| Compound | Space group | System | Theory | Remark | Result |
|---|---|---|---|---|---|
| CaMgYWO6 | No. 8 | - | SCAN | - | electronic density of states near the Fermi level (within about 0.2 eV) 0.418 states/eV per atom |
| NbWTiC3 | No. 156 | - | PET-MAD-S 1.6 (machine-learned potential) | without LO-TO splitting | ω_max(Γ) 714 cm⁻¹ |
| WC-type hafnium monosulfide | - | (11-20) in-plane biaxial strain of +2.4% | LDA (VWN) | - | calculated band-gap energy 0.00 eV |
| Sc4YAlN6 | No. 38 | - | DFT-PBEsol | - | formation enthalpy -1.79 eV atom⁻¹ |
| Ti2NbMoN2 | No. 44 | constrained to the Ti2VMoN2 lattice | DFT-PBEsol | - | electron-phonon coupling parameter 0.594; electron mean free path at 300 K 2.644 nm |
| Cd4SnSiO8 | No. 82 | - | DFT-PBEsol | - | calculated smallest valence-to-conduction band gap at the same k-point 1.026 eV |
| TaRuIrAl | No. 47 | - | DFT-PBEsol | - | softest optical mode frequency at q = 0 (negative if unstable) 87.45 cm⁻¹ |
| LuAuSSe | No. 166 | - | DFT (r2SCAN) | without LO-TO splitting | ω_max(Γ) 294 cm⁻¹ |
| MgPd2Sn | No. 225 | - | LAK | - | electronic density of states near the Fermi level (within about 0.2 eV) 0.344 states/eV per atom; mean Fermi velocity ⟨v_F⟩ 10.11 10⁵ m/s |
| BaCuSn | No. 187 | - | DFT-PBEsol | - | formation enthalpy -0.38 eV atom⁻¹ |
| TiZrSi2 | No. 12 | - | DFT-PBEsol | - | electronic density of states near the Fermi level (within about 0.2 eV) 0.536 states/eV per atom; mean Fermi velocity ⟨v_F⟩ 4.413 10⁵ m/s; Drude ħω_p (rms average over x, y and z) 5.274 eV; direction-averaged ρλ 10.67 10⁻¹⁶ Ω m² |
| K2ThSb2 | No. 164 | - | PET-OMat-S (machine-learned potential) | without LO-TO splitting | ω_max(Γ) 140 cm⁻¹ |
| NiAu3 | No. 123 | (001) in-plane biaxial strain of -3% | EAM (force field) | - | cell volume per atom 15.4 Å3/atom |
| V2In | No. 139 | (001) in-plane biaxial strain of -1% | DFT (r2SCAN) | - | cell volume per atom 15.7 Å3/atom |
| Zr2NiAu | P4mm | - | revTPSS | doubtful: it includes the strain energy of another functional's geometry | formation enthalpy -0.38 eV atom⁻¹ |
| Sc2AlGaW2O12 | No. 147 | - | DFT-PBEsol | - | bulk modulus B_0 191 GPa |
| hexagonal perovskite barium nickel trioxide | - | - | SevenNet-0 (machine-learned potential) | - | softest optical mode frequency at q = 0 (negative if unstable) 40.22 cm⁻¹ |
| Ru2Rh4In5Ga | No. 107 | - | DFT (r2SCAN) | - | cell volume per atom 16.0 Å3/atom |
| BaNiCu2 | No. 166 | - | SevenNet-0 (machine-learned potential) | - | formation enthalpy -0.03 eV atom⁻¹ |
| Ba3As2P4N8O6 | No. 2 | - | SevenNet-0 (machine-learned potential) | - | cell volume per atom 14.3 Å3/atom |
| TiRuAgPt | No. 47 | - | DFT (r2SCAN) | - | D_calc 12.48 g/cm^3; average distance from each atom to its closest neighbor 2.709 angstrom; cell length a 3.709 angstrom; b 3.950 angstrom; c 4.105 angstrom; avg. NN distance at the Ag site (12 neighbors) 2.775 angstrom |
| KAgBiCl6 | No. 5 | - | DFT-PBEsol | without LO-TO splitting | ω_max(Γ) 255 cm⁻¹ |
| TaAg2 | No. 63 | - | DFT (r2SCAN) | - | formation enthalpy 0.45 eV atom⁻¹ |
| Ag2InSn3 | No. 42 | - | r2SCAN-L | - | electronic density of states near the Fermi level (within about 0.4 eV) 0.415 states/eV per atom |
| IrAlS | Pmn21 | - | PET-OMat-S (machine-learned potential) | - | bulk modulus B_0 134 GPa |
| Ca2Sn2SbP | No. 99 | - | hybrid DFT (HSE06) | doubtful: it includes the strain energy of another functional's geometry | formation enthalpy -0.67 eV atom⁻¹ |
| BaSI | Immm | - | rVV10 | - | formation enthalpy -1.88 eV atom⁻¹ |
| RbCdYBr6 | P312 | - | LDA (VWN) | - | calculated smallest valence-to-conduction band gap at the same k-point 3.088 eV |
| Ga3AlP4 | No. 156 | - | DFT (r2SCAN) | - | cell volume per atom 20.3 Å3/atom |
| HfAgCu | No. 107 | - | BEEF-vdW | - | bulk modulus B_0 117 GPa |
| HfZrRu2Sb2 | No. 115 | - | r2SCAN+SOC | - | electronic density of states near the Fermi level (within about 0.4 eV) 1.031 states/eV per atom; mixing energy relative to HfRuSb and ZrRuSb in the F-43m structure -0.361 meV per atom |
| Sn6SiO8 | F-43m | +3.38% shear strain between [110] and [001] | hybrid DFT (HSE06) | - | calculated band-gap energy 2.34 eV |